DFT results

r2SCAN run on chalcopyrite GaAgS2 in #122 finished: high-frequency dielectric constant ε∞ (r2SCAN) = 6.27; vs experiment: electronic permittivity 5.7 (chalcopyrite)